When Ba3SrTe4 [Cmmm] is calculated with r2SCAN+rVV10, the bulk over shear modulus is 1.71, the longitudinal sound speed is 3.43 km/s, the transverse sound speed is 1.97 km/s, the mean sound speed is 2.19 km/s, the Debye temperature is 188 K and the minimum lattice thermal conductivity is 0.34 W/(m K).

We ran r2SCAN shifted to the HSE06 gap on Na₂CeTeO₆ [R3̄] and found that its refractive index at long wavelengths is 1.93, its electronic permittivity is 3.71, its refractive index at 589 nm is 1.98, its birefringence at long wavelengths is 0.021, its birefringence at 589 nm is 0.023 and its Abbe number is 21.

When MgRhZn6 [P6/mmm] is calculated with r2SCAN meta-GGA, the volume is 15 Å³/atom.

When NaBa2AcTe4 [P2/m] is calculated with r2SCAN+rVV10, the energy of formation is -1.9 eV/atom.

We ran r2SCAN meta-GGA on YTiRu2 [P4/mmm] and found that its unscreened plasma energy of free electrons is 5.71 eV, its least unscreened plasma energy over polarisations is 5.49 eV, its lowest plasmon is 11.36 eV, its sunlight absorbed by an opaque piece is 43 %, its daylight through a 10 nm film is 16 % and its width of hyperbolic range is 0.00 eV.

When C₃BiH₉ [P1̄] is calculated with r2SCAN+rVV10, the elastic constant (C24) is 0.6 GPa, the elastic constant (C25) is -1.1 GPa, the elastic constant (C26) is -0.9 GPa, the elastic constant (C34) is -0.6 GPa, the elastic constant (C35) is -0.5 GPa and the elastic constant (C36) is 0.9 GPa.

When NaAg2AcF8 [I422] is calculated with r2SCAN meta-GGA, the hole mass (in the ab plane) is 20 m_e.

We ran r2SCAN+U+rVV10 on TlSn₂VCl₈ [P1̄] and found that its site moments (V) is 1.74 μB.

We ran r2SCAN meta-GGA on Y3Mg3Rh2Zn [P-62m] and found that its plasma frequency is 3.46 eV, its rms Fermi velocity is 3.92 ×10⁵ m/s, its resistivity times mean free path is 19.3 ×10⁻¹⁶ Ω m², its lowest plasma frequency is 2.72 eV, its highest plasma frequency is 4.59 eV and its resistivity times mean free path along best axis is 11.3 ×10⁻¹⁶ Ω m².

We ran r2SCAN with spin–orbit coupling on MgO [P63/mmc] and found that its valence spin splitting is 0.00 meV, its valence spin splitting coefficient α is 0.00 eV Å, its conduction spin splitting is 0.00 meV and its conduction spin splitting coefficient α is 0.00 eV Å.

We ran r2SCAN meta-GGA on Y₃Co₂Pt [P4/mmm] and found that its permittivity at 633 nm (ε1) is 1.8 and its permittivity at 633 nm (ε2) is 19.

When Ca3PdAl3Si2 [P-62m] is calculated with r2SCAN meta-GGA, the energy of formation is -0.6 eV/atom.

When HfZn₃ [R3̄m] is calculated with r2SCAN meta-GGA, the colour CIELAB (L*) is 79, the colour CIELAB (a*) is 0.00, the colour CIELAB (b*) is 9 and the colour CIELAB (C*) is 9.

We ran r2SCAN meta-GGA on MgNb₂Co₂ [P4/mbm] and found that its plasma frequency is 2.18 eV, its rms Fermi velocity is 2.58 ×10⁵ m/s, its resistivity times mean free path is 28.8 ×10⁻¹⁶ Ω m², its lowest plasma frequency is 2.05 eV, its highest plasma frequency is 2.42 eV and its resistivity times mean free path along best axis is 24.7 ×10⁻¹⁶ Ω m².

When Ti₂PdCuGa₂ [P6̄m2] is calculated with r2SCAN meta-GGA, the states at the Fermi level is 0.41 per eV per atom.

When BaSrAu₄ [P6/mmm] is calculated with r2SCAN meta-GGA (remark: metallic, and in good metals electrons carry most of the heat), the bulk over shear modulus is 2.97, the longitudinal sound speed is 2.77 km/s, the transverse sound speed is 1.33 km/s, the mean sound speed is 1.50 km/s, the Debye temperature is 149 K and the minimum lattice thermal conductivity is 0.34 W/(m K).

When Mg₃MnSe₄ [Pmn2₁] is calculated with r2SCAN+rVV10, the volume is 26 Å³/atom.

We ran r2SCAN meta-GGA on La₆Al₃S₁₄ [P3] and found that its plasma frequency is 1.08 eV, its rms Fermi velocity is 1.63 ×10⁵ m/s, its resistivity times mean free path is 73.3 ×10⁻¹⁶ Ω m², its lowest plasma frequency is 0.96 eV, its highest plasma frequency is 1.28 eV and its resistivity times mean free path along best axis is 50.9 ×10⁻¹⁶ Ω m².

When Zr₄Ni₂Ga₅ [P2/m] is calculated with r2SCAN meta-GGA, the reflectance (450 nm) is 51 %, the reflectance (550 nm) is 52 %, the reflectance (633 nm) is 53 % and the reflectance (650 nm) is 53 %.

When GaBO₃ [Pnma] is calculated with r2SCAN shifted to the HSE06 gap, the onset of direct absorption at 1 per μm is 6.25 eV, the computed onset above band gap is 0.45 eV, the onset of direct absorption at 10 per μm is 7.09 eV, the direct absorption at 589 nm is 0.00 per μm and the efficiency of an ideal solar cell 0.5 μm thick by direct absorption is 0.0 %.

We ran r2SCAN meta-GGA on Sc₂Ru₃Sn₅ [I4̄3m] and found that its permittivity at 633 nm (ε1) is 14 and its permittivity at 633 nm (ε2) is 18.

When RaLa₂F₈ [C2/m] is calculated with r2SCAN meta-GGA, the field gradient Vzz (Ra) is 11.5 ×10²¹ V/m², the field gradient's asymmetry (Ra) is 0.25, the field gradient Vzz (La) is 8.47 ×10²¹ V/m², the field gradient's asymmetry (La) is 0.26, the quadrupole coupling size (La) is 42.2 MHz and the highest NQR line (La) is 8.98 MHz.

When BaRuGa2Al [P4/mmm] is calculated with r2SCAN meta-GGA, the energy of formation is -0.5 eV/atom.

We ran HSE06 hybrid DFT on CsTmBeSe₃ [P2₁/m] (remark: 4f levels left out) and found that its computed band gap is 2.9 eV.

We ran r2SCAN meta-GGA on CoTe [P6₃/mmc] and found that its interband ε2 (0.5 eV) is 27, its interband ε2 (0.75 eV) is 70, its interband ε2 (1 eV) is 34, its interband ε2 (1.25 eV) is 17, its interband ε2 (1.5 eV) is 22 and its interband ε2 (2 eV) is 17.

We ran r2SCAN meta-GGA on SrZnB2O5 [C2] and found that its field gradient Vzz (Sr) is 5.04 ×10²¹ V/m², its field gradient's asymmetry (Sr) is 0.73, its quadrupole coupling size (Sr) is 37.2 MHz, its highest NQR line (Sr) is 5.92 MHz, its field gradient Vzz (Zn) is 10.7 ×10²¹ V/m² and its field gradient's asymmetry (Zn) is 0.16.

We ran HSE06 hybrid DFT on Mg₃WO₆ [Pa3̄] and found that its computed band gap is 5.2 eV.

We ran r2SCAN+rVV10 on CaIn₂SnTe₄ [P2/m] and found that its states at the Fermi level is 0.49 per eV per atom.

We ran r2SCAN+rVV10 on AuSb₂As₂ [C2/m] and found that its mean Bader charge (Au) is -0.29 e, its mean Bader charge (Sb) is 0.30 e and its mean Bader charge (As) is -0.15 e.

When Ca₂La₂Zn₃ [R3̄m] is calculated with r2SCAN meta-GGA, the mean Bader basin volume (Ca) is 18.9 Å³, the mean Bader basin volume (La) is 28.2 Å³ and the mean Bader basin volume (Zn) is 35.4 Å³.

We ran r2SCAN+U on K₃CeNb₂O₈ [P3̄m1] and found that its electron density of states mass is 1.6 m_e, its effective density of conduction states at 300 K is 5.1e+19 per cm³, its distance to the next conduction band of its spin is 0.00 eV, its distance to the conduction bottom of the other spin is 0.08 eV, its hole density of states mass is 26 m_e and its effective density of valence states at 300 K is 3.3e+21 per cm³.

We ran r2SCAN+U on Na₄VO₄ [P1̄] and found that its mean electron mass is 0.81 m_e.